Calculated properties

* Cu2Si (P4/nmm): HSE DOS within ~0.2 eV of EF 0.271 states/eV per atom
* Hf4NiCu (P4/mmm): HSE elastic constant C33 176.2 GPa, elastic constant C44 63.93 GPa, νH 0.290, aggregate compressional wave velocity VP 4.082 km s⁻¹, aggregate shear-wave velocity VS 2.221 km s⁻¹, Debye temperature from elastic constants 279.1 K
* MgZn4SSe4 (I-4m2): r2SCAN+rVV10 directional harmonic mean hole mass ⟨1/mh*⟩⁻¹ 0.361 m0
* Cu3AgGe2S4Te2 (P1): PBE0-1/3+SOC E_mix (ref. Ag2GeS2Te and Cu2GeS2Te, both Imm2) 4.353 meV per atom
* NbCoGa2 (P4/mmm): OFR2 (remark: doubtful: it includes the strain energy of another functional's geometry) ΔHf -0.3 eV per atom
* ZnMoSe4 (P2/c): PET-MAD-S 1.6 (machine-learned potential) min. optical phonon freq. at Γ (imag. as negative) 40.33 cm^-1
* LaFe2Si2 (I4/mmm): HSE DOS within ~0.2 eV of EF 0.285 states/eV per atom
* InGa6Sb5As2 (R3m): PET-MAD-S 1.6 (machine-learned potential) bulk modulus 52 GPa
* ScGaTe3 (Cmc21): rVV10 min. optical phonon freq. at Γ (imag. as negative) 33.45 cm^-1
* NiIn2 (Fm-3m), +2% (001) biaxial strain: WC DOS within ~0.2 eV of EF 0.465 states/eV per atom, average electron speed at the Fermi level 9.190 10⁵ m/s, energy difference ΔE with respect to the unstrained lattice 7.987 meV per atom, avg. in-plane stress (+ = tension) 3.175 GPa
* CsRbGaInO4 (P2/m): r²SCAN me* 0.31 m0
* Mo5WCo2 (P-4m2): SevenNet-0 (machine-learned potential) GH 71.49 GPa, Young's modulus (Voigt–Reuss–Hill average) 197.8 GPa, largest normal-mode wavenumber at the simulation cell's Brillouin-zone center 290.5 cm^-1, E_mix (ref. Mo3Co and W3Co, both Pm-3n) -15.04 meV per atom, νH 0.383, aggregate compressional wave velocity VP 5.872 km s⁻¹
* CsMgAs (P4/nmm): r²SCAN lattice parameter along the a axis 4.634 angstrom, c lattice constant 8.697 angstrom, ρ 4.127 g cm⁻³, ⟨dNN⟩ 3.040 angstrom
* Ta4AuC2As (P-6m2): optB88-vdW computed band gap 0.0 eV
* hexagonal vanadium disilicide: PET-MAD-S 1.6 (machine-learned potential) ΔHf -0.5 eV per atom; vs observed: formation enthalpy -122.2 kJ/mol (hexagonal, 298 K)
* InAl2N3 (P-3m1), under 1.5 GPa: r²SCAN ΔV/V -0.616 %